Computed values

Task: estimate the DFT-r2SCAN result for Rh impurity at the Sigma 3 (111) symmetric tilt boundary about [11̄0] in bcc Mo (most energetically favourable site, 1 impurity atom per 0.69 nm²).
Answer: shortest Rh–Mo interatomic distance involving the solute 2.46 Å, net Bader charge of the Rh solute -1.16 e and site volume of the Rh solute from Voronoi tessellation 15.1 Å3